{"formula": "ZrTi₂Bi", "sg": "Cmcm, #63", "xc": "DFT-r2SCAN", "electrons per atom (filled shells, Bi 6p)": 3.7, "band centre from the Fermi level (filled shells, Bi 6p) [eV]": -3.85}